intermetallic IrCu (P-6m2, no. 187) / RPBE / resistivity times mean free path, ρλ (in the basal plane) 6.015 10⁻¹⁶ Ω m² / resistivity times mean free path, ρλ (along c) 10.02 10⁻¹⁶ Ω m²
cubic Laves phase LuAl2 (Fd-3m) / DFT-PBEsol / resistivity at 300 K 25.4 μΩ cm